First-principles data

Compound; Space group; Case; Method; Remark; Surface energy [J/m2]
Ca2Pd3; Cmce; (110) surface, 4.7 Å film; MS-PBEl; doubtful: it includes the strain energy of another functional's geometry; 1.13
Ti3VC3N; No. 160; (11-20) slab, 6.0 Å thin film; PET-OMAD-S (machine-learned potential); -; 3.54
Al2AsSb; No. 156; (11-20) slab, 10.4 Å thin film; r2SCAN+D3(BJ)+SOC; doubtful: it includes the strain energy of another functional's geometry; 0.71
RhNbZr2; No. 123; (110) slab, 11.6 Å thin film; HSE06; doubtful: it includes the strain energy of another functional's geometry; 1.92
Ga2Ni3Mn; No. 164; (10-10) slab, 7.0 Å thin film; HSE06; doubtful: it includes the strain energy of another functional's geometry; 1.67
ZrAg4; I4/m; (110) surface, 18.5 Å film; LDA; doubtful: it includes the strain energy of another functional's geometry; 1.57
Ag3AsSe4; No. 31; (100) slab, 11.9 Å thin film; HSE06; -; 0.20
IrB3; No. 187; (11-20) slab, 8.7 Å thin film; SG4; -; 2.36
SnRuCe; No. 12; (001) slab, 19.2 Å thin film; HSE06; doubtful: it includes the strain energy of another functional's geometry; 1.16
Co4Rh; No. 139; (110) slab, 3.6 Å thin film; MACE-MPA-0 (machine-learned potential); -; 2.40
In4P3As; No. 156; (11-20) slab, 4.2 Å thin film; PET-MAD-S 1.6 (machine-learned potential); -; 0.52
IrRuBaAs2; No. 119; (100) slab, 4.1 Å thin film; HISS; doubtful: it includes the strain energy of another functional's geometry; 1.26
Sc2HfRu3; P4/mmm; (101) surface, 9.1 Å film; rev-vdW-DF2; doubtful: it includes the strain energy of another functional's geometry; 2.59
Sn3InIr2Ca2; No. 8; (010) slab, 6.5 Å thin film; PET-OMat-S (machine-learned potential); -; 0.96
NiF3; No. 148; (11-20) slab, 12.0 Å thin film; vdW-DF; doubtful: it includes the strain energy of another functional's geometry; 0.83
Hf3C2N; P-3m1; (10-10) surface, 8.4 Å film; vdW-DF3-opt2; doubtful: it includes the strain energy of another functional's geometry; 4.24
VCs3O2S2; No. 44; (100) slab, 9.8 Å thin film; HSE06; doubtful: it includes the strain energy of another functional's geometry; 0.13
W5NbTa2; No. 139; (100) slab, 4.5 Å thin film; r2SCAN; -; 3.18
GaSb; No. 119; (100) slab, 13.6 Å thin film; SevenNet-l3i5 (machine-learned potential); -; 0.28
Cu2PtFe; No. 99; (110) slab, 7.6 Å thin film; HSE06; doubtful: it includes the strain energy of another functional's geometry; 1.70
InIr2Zr; No. 139; (100) slab, 6.4 Å thin film; r2SCAN+D3(BJ)-ATM; -; 2.29
BiAu3Mg2; No. 123; (110) slab, 4.7 Å thin film; HSE06; doubtful: it includes the strain energy of another functional's geometry; 0.64
ZrAu2; I4/mmm; (100) surface, 5.3 Å film; HSE06; doubtful: it includes the strain energy of another functional's geometry; 1.84
CoZrHfAs; No. 11; (100) slab, 9.9 Å thin film; HSE06; doubtful: it includes the strain energy of another functional's geometry; 1.57